First-principles data

We ran r²SCAN on tetragonal Pt-Cu-In compound Pt$_2$CuIn (P4/mmm, No. 123) and found that its bulk modulus B is 191 GPa.
We ran GGA-PBEsol on monoclinic silver zinc gallium telluride (AgZn$_2$GaTe$_4$) (Pm, No. 6) and found that its bulk modulus B is 47 GPa.
When tetragonal La-Y-In-Ga compound LaYInGa (P4mm, No. 99) is calculated with GGA-PBEsol, the bulk modulus B is 62 GPa.
We ran GGA-PBEsol on orthorhombic Mg-Ag-In compound Mg$_8$Ag$_2$In (Imm2, No. 44) and found that its bulk modulus B is 47 GPa.
When orthorhombic copper palladium oxide (Cu$_2$Pd$_3$O$_8$) (Imm2, No. 44) is calculated with r²SCAN (remark: doubtful: the cells may differ in a second way, such as a distortion that only some of them made, so their differences needn't come from the stated change), the bulk modulus B is 118 GPa.
When monoclinic ordered Cd$_{0.75}$Zn$_{0.25}$Te$_{0.5}$Se$_{0.5}$ (C2, No. 5) is calculated with PET-OMat-S (machine-learned potential), the bulk modulus B is 41 GPa.
When monoclinic ordered CdSnP$_{0.5}$As$_{1.5}$ (C2, No. 5) is calculated with BEEF-vdW, the bulk modulus B is 46 GPa.
We ran r²SCAN on TaW3Mo (Fmm2) and found that its bulk modulus B is 285 GPa.